First-principles data

Q: What does r2SCAN+SOC give for Zr3TiPd12 (P-3m1)?
A: The electronic density of states near the Fermi level (within about 0.4 eV) is 0.255 states/eV per atom and the mixing energy relative to TiPd3 and ZrPd3 in the P63/mmc structure is 6.563 meV/atom.